DFT results

BaPbSn2F8, 2D form | PBE+D3(BJ) | conduction band minimum below the vacuum level: 1.6 eV
monoclinic Ta3Mo2CrN6 (C2/m, no. 12), -2.25% equibiaxial strain in (001) | r2SCAN | electronic DOS in a window of about ±0.4 eV centered on the Fermi energy: 0.336 states/eV per atom